DFT results

| Compound | Symmetry | System | Method | Remark | ω_max(Γ) [cm^-1] |
|---|---|---|---|---|---|
| Ca3Zr2TiN6 | C2/m | - | r2SCAN meta-GGA | without LO-TO splitting | 639 |
| SrAg2PbS4 | I-42m | - | GGA-PBEsol | without LO-TO splitting | 317 |
| RbSnScF6 | P1 | - | r2SCAN meta-GGA | doubtful; without LO-TO splitting | 571 |
| YNiCdSi2 | I-4m2 | on the lattice of YNiZnSi2 | GGA-PBEsol | without LO-TO splitting | 559 |